First-principles data

LaTeF (P4/nmm) was studied in PBEsol, where its effective mass of electrons equals 0.40 m₀.
MgCdHg2S4 (I-42m) was studied in PBEsol, where its effective mass of electrons equals 0.10 m₀.
CsBeBr3 (C2/m) was studied in AM05, where its effective mass of electrons equals 0.34 m₀.
MgGaAlSe2Te2 (P1) was studied in AK13, where its effective mass of electrons equals 0.67 m₀.
Within LDA, HfGeO4 (I4_1/amd) is found to have an effective mass of electrons of 0.47 m₀.
BeAg2SnTe4 (I-4) was studied in r²SCAN, where its effective mass of electrons equals 0.23 m₀.
Within HSE06, Ba2Ag2AsP (P-6m2) (remark: doubtful) is found to have an effective mass of electrons of 0.50 m₀.
Within r²SCAN, Hf2TiRu3Fe3Ge3 (Imm2) (remark: doubtful) is found to have an effective mass of electrons of 1.09 m₀.